First-principles data

(100) NaAlI4 surface (No. 82), d_slab = 7.1 Å | hybrid DFT (HSE06) | surface energy 0.0 J/m²
ZrMo2B4 (Immm), (100) surface, 7.8 Å film | DFT-PBEsol | surface energy 3.4 J/m²
(100) KAuBr3 surface (No. 12), d_slab = 5.4 Å | HISS (remark: doubtful: it includes the strain energy of another functional's geometry) | surface energy 0.1 J/m²
(110) Fe3Pt2Ni surface (No. 123), d_slab = 3.7 Å | HISS (remark: doubtful: it includes the strain energy of another functional's geometry) | surface energy 1.9 J/m²